Ti5PdPt2 in P-4m2; r²SCAN; DOS at the Fermi level (SOC included) 0.72 per eV per atom
TiPtAuAl in F-43m; r²SCAN; DOS at the Fermi level (SOC included) 0.60 per eV per atom